DFT results

Formula & System & Functional & Result \\
\hline
zinc blende GaN with Zn on 25% of the cation sites and Nb on 12.5% of the cation sites & stress-free, one quasi-random Ga30Zn12Nb6N48 cell & r²SCAN+rVV10 & effective coordination number of Ga 3.9; mean bond length of Ga 1.944 Å; effective coordination number of Nb 3.9; mean bond length of Nb 1.946 Å; effective coordination number of Zn 3.8; mean bond length of Zn 2.021 Å \\
magnesium- and titanium-codoped wurtzite GaN, with 8.33% and 8.33% of cation sites occupied, respectively & (0001) film, +2% epitaxial strain, one Ga$_{40}$Mg$_4$Ti$_4$N$_{48}$ SQS supercell & r²SCAN+rVV10 & effective coordination number of Ga 4.0; mean bond length of Ga 1.963 Å; effective coordination number of Mg 4.0; mean bond length of Mg 2.072 Å; effective coordination number of Ti 3.9; mean bond length of Ti 1.943 Å \\
B-substituted GaN in the zinc blende structure, with a B cation site fraction of 6.25% & stress-free, Ga$_{45}$B$_3$N$_{48}$ SQS supercell, one configuration & r²SCAN+rVV10 & effective coordination number of Ga 4.0; mean bond length of Ga 1.940 Å; effective coordination number of B 3.9; mean bond length of B 1.651 Å; effective coordination number of N 3.8; mean bond length of N 1.903 Å \\
La-doped wurtzite GaN with La on 16.7% of cation sites & stress-free, Ga$_{40}$La$_8$N$_{48}$ SQS supercell, one configuration & r²SCAN+rVV10 & effective coordination number of Ga 3.9; mean bond length of Ga 1.965 Å; effective coordination number of La 4.0; mean bond length of La 2.347 Å; effective coordination number of N 3.5; mean bond length of N 1.978 Å \\